r²SCAN predicts that Pb2SnS2Se (P-3m1) has an a-axis length of 4.235 Å and a c-axis lattice parameter of 10.38 Å.
vdW-DF gives As substituting for Sn in Ti5Sn3 (P63/mcm) (16.7% As) a N(E) within ~0.4 eV of EF of 0.917 states/eV per atom.
PBEsol gives the magnesium gold carbide Mg7AuC12 (Cm) (two solute atoms far from each other) an E(pair) − E(isolated defects) of -0.947 eV.
r²SCAN predicts that Zn on the In site in scandium indium sulfide ScInS2 (R-3m) (1 out of 7) (remark: doubtful: the cell's symmetry or starting geometry may have kept it from a lower structure) has a substitution energy E_sub of 1.38 eV.
r²SCAN+SOC gives a neutral Ir-site vacancy in intermetallic Sc2IrAl (Fm-3m) (32-atom cell, chemical potentials of the pure elements) an E_form of 3.08 eV.
HSE06 predicts that the (110) intermetallic ScCoCuIn surface (F-43m) (6.6 Å thick) has a N(E) within ~0.2 eV of EF of 0.277 states/eV per atom, a spin polarization P close to the Fermi level of 28.69 % and a maximum local spin moment of 1.855 Bohr magnetons.
r²SCAN gives the (010) surface plane of manganese titanium selenide Mn2TiSe4 (Cm) (8.7 Å thick) a work function φ of 5.17 eV.
r²SCAN gives intermetallic La14InSn (P4/mmm) an a-axis length of 7.228 Å and a c-axis lattice parameter of 10.59 Å.
HSE06 gives the (001) surface plane of cesium bromide CsBr3 (Pnma) (14.3 Å thick) an EA of 3.64 eV.
PET-OMat-S (machine-learned potential) gives the (110) surface of Sc2IrCo (Fm-3m) (8.9 Å film) a specific surface energy of 1.67 J m⁻².
r²SCAN+rVV10 gives Co substituting for Au in NaAuO2 (Cmcm) (1 in 8) a net spin magnetization integrated over the cell of 2 Bohr magnetons and a maximum local spin moment of 1.613 Bohr magnetons.
HSE06 predicts that P substituting for In in wolframite-type InVO4 (P2/c) (1 in 4) (remark: doubtful) has a calculated largest gap near EF of 1.829 eV.